{"compound": "CuPdP", "space_group": "P4/nmm", "method": "optB86b-vdW", "D(E) averaged from about 0.2 eV below to about 0.2 eV above E_F [states/eV per atom]": 0.550}
{"compound": "Ta5Mo3", "space_group": "Cmmm", "method": "r2SCAN+SOC", "D(E) averaged from about 0.2 eV below to about 0.2 eV above E_F [states/eV per atom]": 0.843}
{"compound": "Mo2IrRh", "space_group": "P4/mmm", "system": "+2.4% isotropic strain within the (001) plane", "method": "r²SCAN", "D(E) averaged from about 0.2 eV below to about 0.2 eV above E_F [states/eV per atom]": 0.492, "mean Fermi velocity ⟨v_F⟩ [10⁵ m/s]": 7.099, "E_strain [meV/atom]": 27.20, "average in-plane stress (tensile positive) [GPa]": 12.33}
{"compound": "TaCuZn2", "space_group": "P4mm", "method": "LDA", "D(E) averaged from about 0.2 eV below to about 0.2 eV above E_F [states/eV per atom]": 0.394, "mean Fermi velocity ⟨v_F⟩ [10⁵ m/s]": 6.472}
{"compound": "PdInSb", "space_group": "P4/nmm", "method": "r²SCAN", "D(E) averaged from about 0.2 eV below to about 0.2 eV above E_F [states/eV per atom]": 0.398, "Drude ħω_p (rms average over x, y and z) [eV]": 5.781, "bare in-plane plasma frequency ω_p,ab [eV]": 6.333, "bulk resistivity × MFP, directional mean [10⁻¹⁶ Ω m²]": 13.02, "resistivity–mean free path product in the basal plane [10⁻¹⁶ Ω m²]": 10.91, "out-of-plane (c-axis) ρλ product [10⁻¹⁶ Ω m²]": 21.21}
{"compound": "L12 VNi3", "method": "r2SCAN+rVV10", "D(E) averaged from about 0.2 eV below to about 0.2 eV above E_F [states/eV per atom]": 0.991, "mean Fermi velocity ⟨v_F⟩ [10⁵ m/s]": 1.886, "spin polarisation in the vicinity of the Fermi level [%]": 93.33, "maximum spin magnetic moment on a single atom [Bohr magnetons]": 1.089}
{"compound": "BaMgAg2In", "space_group": "I-4m2", "method": "N12", "D(E) averaged from about 0.2 eV below to about 0.2 eV above E_F [states/eV per atom]": 0.570}
{"compound": "ZnLaYAl", "space_group": "F-43m", "method": "MS1", "D(E) averaged from about 0.2 eV below to about 0.2 eV above E_F [states/eV per atom]": 0.717, "mean Fermi velocity ⟨v_F⟩ [10⁵ m/s]": 3.341}
{"compound": "Nb4Cu", "space_group": "C2/m", "method": "HSE06", "D(E) averaged from about 0.2 eV below to about 0.2 eV above E_F [states/eV per atom]": 0.768}
{"compound": "MgAgCu2", "space_group": "I-4m2", "method": "r²SCAN", "D(E) averaged from about 0.2 eV below to about 0.2 eV above E_F [states/eV per atom]": 0.285, "mean Fermi velocity ⟨v_F⟩ [10⁵ m/s]": 11.92, "Drude ħω_p (rms average over x, y and z) [eV]": 8.682, "bare in-plane plasma frequency ω_p,ab [eV]": 8.551, "unscreened plasma frequency along c [eV]": 8.939, "bulk resistivity × MFP, directional mean [10⁻¹⁶ Ω m²]": 7.948}
{"compound": "TaMo2", "space_group": "P4/nmm", "method": "OFR2", "D(E) averaged from about 0.2 eV below to about 0.2 eV above E_F [states/eV per atom]": 0.429}
{"compound": "Hf2ZrCu", "space_group": "P4/mmm", "method": "LDA", "D(E) averaged from about 0.2 eV below to about 0.2 eV above E_F [states/eV per atom]": 0.801, "mean Fermi velocity ⟨v_F⟩ [10⁵ m/s]": 2.787}
{"compound": "Au6CdAg", "space_group": "Cmmm", "method": "HSE06", "D(E) averaged from about 0.2 eV below to about 0.2 eV above E_F [states/eV per atom]": 0.236}
{"compound": "MgCd2Sn", "space_group": "P4/mmm", "method": "r²SCAN", "D(E) averaged from about 0.2 eV below to about 0.2 eV above E_F [states/eV per atom]": 0.351, "Drude ħω_p (rms average over x, y and z) [eV]": 8.747, "bare in-plane plasma frequency ω_p,ab [eV]": 8.435, "unscreened plasma frequency along c [eV]": 9.339, "bulk resistivity × MFP, directional mean [10⁻¹⁶ Ω m²]": 9.120, "resistivity–mean free path product in the basal plane [10⁻¹⁶ Ω m²]": 9.787}
{"compound": "Pd2NiSn", "space_group": "P4/mmm", "method": "BLYP", "D(E) averaged from about 0.2 eV below to about 0.2 eV above E_F [states/eV per atom]": 0.511, "mean Fermi velocity ⟨v_F⟩ [10⁵ m/s]": 1.571}
{"compound": "PtPdSe4", "space_group": "C2/m", "system": "+0.75% isotropic strain within the (100) plane", "method": "HSE06+D3(BJ)", "D(E) averaged from about 0.2 eV below to about 0.2 eV above E_F [states/eV per atom]": 0.218, "E_strain [meV/atom]": 1.333, "average in-plane stress (tensile positive) [GPa]": 1.517}